| compound | symmetry | system | functional | result |
|---|---|---|---|---|
| CrNb3Zr2N6 | P3m1 | moments aligned ferromagnetically | GGA-PBEsol | volume 11 Å3/atom |
| UBa2P2O10 | C2/m | - | LDA+U | directional harmonic mean hole mass ⟨1/mh*⟩⁻¹ 2.712 m_e |
| Pt4AuNi5 | P4/mmm | - | PET-OMat-S (machine-learned potential) | formation energy from the elements -0.1 eV atom⁻¹ |
| Pb2Ti3O8 | C2/m | - | HLE16 | directional harmonic mean hole mass ⟨1/mh*⟩⁻¹ 0.781 m_e |
| Ti2TaSe6 | C2/m | (001)-plane biaxial strain: -1.2% | HSEsol | N(E) within ~0.2 eV of EF 0.295 states/eV per atom |
| Zn7Rh | Fm-3m | - | PBEsol+DMFT | largest screened d-shell local moment in the paramagnetic phase 0.045 μ_B; maximum short-time (τ = 0) d-shell moment 0.999 μ_B; quasiparticle mass renormalization 1.028 |
| RePtSe2Te2 | P-3m1 | - | HSE | magnetic moment 0.3 μB/atom |
| HfMnCoRh | F-43m | - | r²SCAN | Debye characteristic temperature from elastic data 338.9 K |
| ordered Sn0.125Ge0.125Si0.75 | P1 | - | r²SCAN | formation energy from the elements 0.1 eV atom⁻¹ |
| Ag2YMg | P4/mmm | - | PET-OMat-S (machine-learned potential) | arithmetic mean of the Voigt and Reuss shear moduli 19.74 GPa; E_VRH 53.11 GPa; elastic stiffness constant C11 63.42 GPa; elastic stiffness constant C12 48.03 GPa; elastic stiffness constant C13 54.72 GPa; elastic stiffness constant C33 86.26 GPa |
| RhIrMnHf | F-43m | - | PET-OMat-S (machine-learned potential) | polycrystalline longitudinal elastic wave velocity vl 4.278 km s⁻¹; S-wave velocity of the polycrystalline material 2.011 km s⁻¹; Debye characteristic temperature from elastic data 268.2 K |
| RuHf5 | P4/mmm | lattice fixed to that of Nb5Ru | GGA-PBEsol | N(E) within ~0.2 eV of EF 1.226 states/eV per atom |
| CaBa2As2 | Ibam | - | HSE | theoretical bandgap 1.2 eV |
| SnSr3S | Pm-3m | - | PET-OMat-S (machine-learned potential) | bulk modulus B0 28 GPa |
| RuAg2Br6 | R-3 | - | revTPSS | theoretical bandgap 0.0 eV |
| RbFeF6 | R-3 | on the lattice of KFeF6 | vdW-DF-cx | largest local magnetic moment (spin contribution) 2.274 μ_B |
| Zn3Sn | Pm-3m | - | SevenNet-0 (machine-learned potential) | elastic stiffness constant C11 64.44 GPa; elastic stiffness constant C12 50.26 GPa; elastic stiffness constant C44 -4.53 GPa |
| AlSrGeH | P3m1 | (10-10)-plane biaxial strain: +1% | GGA-PBEsol | volume 19 Å3/atom |
| MnFe3Si4 | R3 | - | PET-OMat-S (machine-learned potential) | formation energy from the elements -0.5 eV atom⁻¹ |
| AlNi6Ti | Pmm2 | lattice fixed to that of TiCu6Al | GGA-PBEsol | N(E) within ~0.2 eV of EF 1.015 states/eV per atom |
| Cu2RhIrMo4 | P4/mmm | (001)-plane biaxial strain: -3% | LDA | N(E) within ~0.2 eV of EF 0.982 states/eV per atom |
| Co6LiZnGa4 | I4/mmm | +0.5% biaxial strain in the (100) plane | HSE | theoretical bandgap 0.0 eV |
| GaTaO4 | P1 | - | GGA-PBEsol | volume 13 Å3/atom |
| δ-Al3Pd2 | - | - | TM | N(E) within ~0.2 eV of EF 0.236 states/eV per atom |